rVV10 gives Sn2GeSiO6 in R3 (remark: without LO-TO splitting) a highest zone-center phonon frequency of 708 cm-1.
DFT (PBEsol) gives Y2PtAl in Amm2 a density of 7.238 g/cm³, a mean distance to the nearest neighbour of 2.742 Å, a lattice constant a of 3.883 Å, a lattice constant b of 4.272 Å, a lattice constant c of 11.06 Å and a mean distance from the Y site to its 7 nearest neighbours of 3.082 Å.
B3LYP gives AuO2F6 in P-1 (at 1 GPa) a net magnetic moment of 0.1 μB/atom.
PET-MAD-S 1.6 (machine-learned potential) predicts that LaTiN2 in R-3m, No. 166 (remark: without LO-TO splitting) has a highest zone-center phonon frequency of 585 cm-1.
DFT (LDA) gives Si3GeS4 in Cm, No. 8 a highest zone-centre vibration of the computed cell of 578.9 cm⁻¹ and an energy of mixing from SiS and GeS in the Cmc21 structure of 2.652 meV/atom.
DFT (r2SCAN) predicts that TaMo4 in R-3m, No. 166 (remark: without LO-TO splitting) has a highest zone-center phonon frequency of 247 cm-1.
HSEsol gives AgSbS in C2/m, No. 12 (at 6 GPa) a volume of 21 Å³/atom.
AM05 gives NiAgIn4 in P4/mmm, No. 123 (at 1.5 GPa) a volume of 21 Å³/atom.